formula  symmetry  case  method  remark  result
alpha-Al2O3  R-3c  S on O's site, charge +1, spin 1/2, about C2 symmetry, nucleus: Al with 5 O at 1.77 to 2.09 Å and 1 S at 2.28 Å, 2.28 Å from the atom with the most spin, mean of 2 alike  HSE06  this charge is never the stable one  ²⁷Al C_Q -7.31 MHz; quadrupolar asymmetry parameter η_Q 0.84; atomic spin population (Voronoi partitioning) 0.016 electrons; atomic p spin population ρ_p (PAW sphere) 0.003 electrons; integrated d spin density inside the atomic PAW sphere 0.003 electrons
wurtzite AlN  -  Sc-N pair (Sc_Al–N_i), charge 0, spin 1/2, about Cs symmetry, nucleus: Al with 4 N at 1.87 to 1.90 Å, 4.57 Å from the atom with the most spin, mean of 2 alike  DD-PBE0 on HSE06 geometries  -  ²⁷Al C_Q -2.23 MHz; atomic spin population (Voronoi partitioning) 0.002 electrons